Calculated properties

| formula | symmetry | experiment | theory | result |
|---|---|---|---|---|
| monoclinic SrO2 (strontium peroxide) | #15 | SrO2 (I4/mmm): density = 4.78 g/cm³ | HSE | lattice constant a 7.145 Å; lattice constant b 3.866 Å; lattice constant c 7.429 Å; density 4.372 g/cm³; mean distance to the nearest neighbour 1.826 Å; β of the conventional cell 117.7 ° |
| tetragonal ZnAlBO4 | #82 | - | DFT-LDA | mean electronic relative permittivity 3.147; long-wavelength refractive index (mean over directions) 1.774; birefringence (extraordinary less ordinary index) -0.005 |